Computed values

| formula | functional | valence-band edge of Si$_3$Ge above that of BiI$_3$ [eV] |
|---|---|---|
| P-4m2 Si3Ge(110) [diamond structure (100)] on R-3 BiI3(0001) | r2SCAN+rVV10 with HSE06 band edges | 1.56 |